[PBEsol] FeRuP₂ in Pmc2₁, neutral N interstitial defect (Nᵢ), 32-atom cell: density of electronic states g(E) within roughly 0.4 eV on either side of the Fermi level = 0.395 states/eV per atom, spin polarization around the Fermi energy = -7.16 %, total magnetization of the cell = 0.907 μB, maximum site-projected spin moment = 0.417 μB